Simulation summary

VMoIr<sub>6</sub> (space group P-6m2); r2SCAN meta-GGA; B<sub>0</sub>: 358 GPa
CsSb<sub>2</sub>Cl<sub>7</sub> (space group P-1); r2SCAN+rVV10; E above hull: 5 meV atom⁻¹; cohesion energy: 2.94 eV/atom; theoretical density: 3.37 g cm⁻³; SOC-corrected formation energy: -1.378 eV/atom
K<sub>2</sub>Ca<sub>3</sub>Br<sub>8</sub> (space group C2/m); r2SCAN+rVV10 shifted to the HSE06 gap; long-wavelength limit of the optical refractive index n<sub>∞</sub>: 1.67; electronic dielectric constant: 2.80; index of refraction n for 589 nm light: 1.70; optical anisotropy Δn in the long-wavelength limit: 0.007; optical birefringence at 589 nm: 0.008; V<sub>d</sub>: 36
Sr<sub>3</sub>LaAl<sub>3</sub>TaO<sub>12</sub> (space group Cmmm); HSE06 hybrid DFT; highest O on-site moment magnitude within atom-centered spheres: 0.19 μB
SrScO(AsO4) (space group C2/c); r2SCAN meta-GGA; bulk-to-shear modulus ratio: 2.62; P-wave velocity V<sub>P</sub>: 5.82 km/s; transverse wave speed c<sub>T</sub>: 2.93 km/s; v<sub>m</sub>: 3.29 km/s; Debye temperature: 408 K; κ<sub>min</sub>: 1.1 W/(m·K)
LuCr<sub>4</sub>Al<sub>8</sub> (space group I4/mmm); r2SCAN meta-GGA; enthalpy of formation: -0.29 eV/atom
Sc<sub>5</sub>HfAl<sub>2</sub> (space group Pbam); r2SCAN meta-GGA; rigidity modulus: 50.0 GPa; Young's modulus: 121 GPa; Poisson's ratio: 0.21; theoretical density: 4.41 g cm⁻³; bulk modulus under hydrostatic loading: 69.9 GPa; universal anisotropy index A^U: 0.36
YZnGa<sub>3</sub> (space group I4mm); r2SCAN meta-GGA; theoretical density: 6.54 g cm⁻³
ZrTiAs<sub>2</sub> (space group P6<sub>3</sub>mc); r2SCAN meta-GGA; width of the hyperbolic region: 0.00 eV; mean ε2 over 800–2500 nm (interband only, no Drude term): 37
Ag2GeBr4 (space group Fdd2); r2SCAN+rVV10; Bader volume averaged over Ag sites: 20.1 Å^3; Bader volume averaged over Ge sites: 17.6 Å^3; Bader volume averaged over Br sites: 32.4 Å^3
Mn(N<sub>2</sub>H<sub>4</sub>)(SO<sub>4</sub>) (space group Pccn); r2SCAN shifted to the HSE06 gap; long-wavelength limit of the optical refractive index n<sub>∞</sub>: 1.61; electronic dielectric constant: 2.60; index of refraction n for 589 nm light: 1.62; optical anisotropy Δn in the long-wavelength limit: 0.038; optical birefringence at 589 nm: 0.040; V<sub>d</sub>: 73
NiIn<sub>10</sub>S<sub>10</sub> (space group Pbam); r2SCAN meta-GGA; conduction-band effective mass: 0.15 m_e
Sr2Pt4Ge3Sb (space group P-4m2); r2SCAN meta-GGA; minimum Pt–Ge interatomic distance: 2.50 Å; minimum Pt–Sb interatomic distance: 2.64 Å; minimum Sr–Pt interatomic distance: 3.35 Å
Sr<sub>3</sub>Ca<sub>2</sub>Mg (space group Cmmm); r2SCAN meta-GGA (remark: metallic, and in good metals electrons carry most of the heat); bulk-to-shear modulus ratio: 2.31; P-wave velocity V<sub>P</sub>: 3.32 km/s; transverse wave speed c<sub>T</sub>: 1.74 km/s; v<sub>m</sub>: 1.95 km/s; Debye temperature: 163 K; κ<sub>min</sub>: 0.30 W/(m·K)
HfPd5Si (space group P4/mmm); r2SCAN meta-GGA; density of states at the Fermi energy including spin-orbit interaction: 0.20 per eV per atom
Li<sub>3</sub>Ag<sub>4</sub>Zn<sub>2</sub> (space group P-3m1); r2SCAN meta-GGA; width of the hyperbolic region: 0.00 eV; mean ε2 over 800–2500 nm (interband only, no Drude term): 34
BaSn<sub>2</sub>P<sub>2</sub> (space group P4<sub>2</sub>mc); r2SCAN+rVV10 shifted to the HSE06 gap; long-wavelength limit of the optical refractive index n<sub>∞</sub>: 3.27; electronic dielectric constant: 10.7; index of refraction n for 589 nm light: 4.15; optical anisotropy Δn in the long-wavelength limit: 0.278; optical birefringence at 589 nm: 0.381; direct-transition absorption onset at α = 1 × 10⁴ cm⁻¹: 1.68 eV
Cu<sub>2</sub>HgS (space group I-42d); r2SCAN+SOC; spin splitting ΔE<sub>VB</sub>: 18 meV; conduction-electron spin splitting: 33 meV
Sr<sub>2</sub>Rh<sub>3</sub>IrGe<sub>4</sub> (space group P-4m2); r2SCAN meta-GGA; L*: 71; color coordinate a*: 4; CIELAB yellow-blue coordinate b*: -2; CIELAB chroma C*: 4
Zr<sub>2</sub>TaZn<sub>6</sub> (space group P6/mmm); r2SCAN meta-GGA; V/N: 16.2 Å^3/atom
Ta<sub>2</sub>VW<sub>3</sub> (space group P4/mmm); r2SCAN meta-GGA; 5d orbital population per Ta atom (occupied states): 4.0; DOS-weighted average of E − E<sub>F</sub> over occupied Ta 5d states: -2.20 eV; 3d orbital population per V atom (occupied states): 3.9; DOS-weighted average of E − E<sub>F</sub> over occupied V 3d states: -1.50 eV; 5d orbital population per W atom (occupied states): 5.0; DOS-weighted average of E − E<sub>F</sub> over occupied W 5d states: -2.08 eV
CeMnPuO<sub>6</sub> (space group P4<sub>2</sub>nm); HSE06 hybrid DFT; calculated VBM–CBM gap: 2.09 eV
Sr<sub>2</sub>PtGa<sub>4</sub>Sn<sub>2</sub> (space group I4/mmm); r2SCAN meta-GGA (remark: elastically unstable); C<sub>11</sub>: 64.2 GPa; C<sub>12</sub>: 66.9 GPa; C<sub>13</sub>: 45.0 GPa; C<sub>33</sub>: 104 GPa; C<sub>44</sub>: 18.6 GPa; C<sub>66</sub>: 28.0 GPa
scandium(III) selenide (space group R-3m); r2SCAN+rVV10; effective mass of holes in the a–b plane: 0.96 m_e; hole mass parallel to the c-axis: 0.36 m_e